Computed values

Q: What does HSE06-D3(BJ)//r²SCAN+rVV10 give for the reaction O-H* + Ga2Cl6 → O-Ga2Cl5* + HCl (first ligand exchange) on (0001)-oriented α-Al2O3 with a hydroxylated surface, 15.3 bridge-bonded OH per nm² (A = 1.37 nm² per surface cell) (remark: r2SCAN+rVV10 missed its lab check on barriers; a barrierless path may exist; a higher saddle may lie on the way; other bonds change too)?
A: The ΔE‡_rev (adsorbed products) is 0.56 eV.

Task: estimate the RPBE result for VAl3 (I4/mmm, no. 139) (D0₂₂-type, [100] shear on (010), only the resolved shear stress nonzero).
Answer: true shear stress at a shear strain of 21% 20.4 GPa, true shear stress at a shear strain of 24.5% 20.9 GPa and true shear stress at a shear strain of 28% 20.5 GPa